Simulation summary

With r2SCAN+rVV10, we obtain for a neutral sulfur vacancy defect (VS) (next to 1 Cd, 2 Mg and 1 Zn) in CdMgS3Zn (Cm) (periodic cell with 36 atoms) a calculated largest Eg near the Fermi energy of 2.489 eV and a calculated energy of the lowest unoccupied state relative to the highest occupied state of 2.489 eV.
Calculations on InK2NaP2 (C2/c) with HSEsol yield a calculated largest Eg near the Fermi energy of 1.822 eV and a calculated energy of the lowest unoccupied state relative to the highest occupied state of 1.822 eV.
Calculations on the (110) surface of TiNb2Mo3 (Amm2) (7.8 Å film) with vdW-DF3-opt2 yield a workfunction of 4.10 eV.
Calculations on BCCa2Co2 (Imma) with OFR2 (remark: doubtful: it includes the strain energy of another functional's geometry) yield a formation energy from the elements of -0.29 eV/atom.
Calculations on a neutral copper self-interstitial (Cu(i)) in AsCuSe2 (Pnma) (periodic cell with 32 atoms) with rVV10 yield a greatest distance moved by any host atom of 1.471 Å.
Calculations on a substitutional hafnium impurity at the molybdenum site (HfMo) (site 3 of 4) in Mo7Pt3W2 (Pm) (sublattice concentration 1/14) with PBEsol yield a ΔE_sub of -0.40 eV.
With r2SCAN, we obtain for a neutral aluminum vacancy defect (VAl) in Al2NiRu4Ti (R-3m) (vs. pure elements, 32 atoms/cell) a formation enthalpy of 4.97 eV.
Calculations on a substitutional nitrogen impurity at the oxygen site (NO) (site 2 of 6) in MgO5ScTa (Amm2) (sublattice concentration 1/30) with DD-PBE0 yield a calculated energy of the lowest unoccupied state relative to the highest occupied state of 3.126 eV, a total spin moment ms of the cell of 1 μB and a maximum site-projected spin moment of 0.662 μB.
With HSE06, we obtain for a substitutional aluminum impurity at the silicon site (AlSi) in CaMoO5Si (C2/c) (sublattice concentration 1/4) (remark: doubtful: the run may have ended in a false, metastable or unconverged electronic or spin state) a ΔE_sub of 0.31 eV.
Calculations on Cu2Mg4Y3 (100) (C2/m) (d_slab = 7.7 Å) with r2SCAN yield an E_surf of 0.95 J/m².
With EAM (force field), we obtain for CoFe6Ni5Pt2 (Amm2) (remark: doubtful: the cell and its end members may not have kept one structure) a ΔH_mix relative to Fe3Co3Pt (I4mm) and Fe3Ni3Pt (I4mm) of 0.005 meV per atom.
Calculations on the (100) surface of Zr3Fe (Cmcm) (4.9 Å film) with HSEsol yield an electronic DOS in a window of about ±0.2 eV centered on the Fermi energy of 0.492 states/eV per atom, a spin polarization near EF of -33.05 % and a maximum site-projected spin moment of 2.707 μB.
Calculations on a substitutional zirconium impurity at the hafnium site (ZrHf) (site 2 of 2) in AsHf2P (R3m) (sublattice concentration 1/26) with r2SCAN yield a lattice parameter a of 3.680 Å, a lattice constant c of 19.21 Å, an average distance from the dopant site to its 6 nearest neighbors of 2.690 Å and a relative change in volume per atom of 0.150 %.
Calculations on Ta2CuAl5 (P4/mmm) with MS1 yield an electronic DOS in a window of about ±0.4 eV centered on the Fermi energy of 0.528 states/eV per atom.
With HSE06, we obtain for Ga substituting for Cd (site 1 of 3) in Cd6ZnS7 (F222) (1 in 12) (remark: doubtful: it includes the strain energy of another functional's geometry) a ΔE_sub of 1.22 eV.
Calculations on CuS3SnY (Ama2) with PBEsol yield a calculated VBM–CBM gap of 1.22 eV.
Calculations on Al3CoCu2Hf2Zr (010) (Amm2) (d_slab = 22.3 Å) with PBEsol yield an E_surf of 2.21 J/m².
Calculations on VFe2Ni3 (P4/mmm) with PBEsol+DMFT yield a largest long-lived d-shell local moment in the paramagnetic state of 2.096 μB and a largest instantaneous d-shell moment m_inst of 2.516 μB.
Calculations on a substitutional gallium impurity at the mercury site (GaHg) (9-fold site) in Ca5Hg3 (Fmmm) (sublattice concentration 1/12) with BEEF-vdW yield an electronic DOS in a window of about ±0.4 eV centered on the Fermi energy of 0.914 states/eV per atom.
With r2SCAN, we obtain for Au4Y (001) (C2/m) (d_slab = 9.4 Å) a workfunction of 4.78 eV.
Calculations on a (100) surface slab of MoW (~8 Å thick, outermost Mo replaced by Ta) with PBEsol yield a workfunction of 4.21 eV.
With HSE06, we obtain for a substitutional tellurium impurity at the phosphorus site (TeP) in CuPS (Pnma) (sublattice concentration 1/8) a ΔE_sub of 1.58 eV.
Calculations on AgGeSe4Sn (C2) with HSE12 yield a calculated VBM–CBM gap of 0.00 eV.
Calculations on a substitutional indium impurity at the titanium site (InTi) (5-fold site) in GeHfO8Ti2 (Cm) (sublattice concentration 1/6) with PBEsol yield a ΔE_sub of 6.50 eV.